B2 IrAl by PBEsol + SOC → SC transition temperature (mu star = 0.10) 0.00 K, SC transition temperature (mu star = 0.16) 0.00 K
Ir1 Si3 Y1 (space group No. 107) by DFT-r2SCAN → SC transition temperature (mu star = 0.10) 0.95 K, SC transition temperature (mu star = 0.16) 0.14 K
Ni1 Pt1 Si2 (space group No. 11) by DFT-r2SCAN → SC transition temperature (mu star = 0.10) 1.1 K, SC transition temperature (mu star = 0.16) 0.20 K
1T-NiTe2 (space group P-3m1) by PBEsol + SOC → SC transition temperature (mu star = 0.10) 0.58 K, SC transition temperature (mu star = 0.16) 0.00 K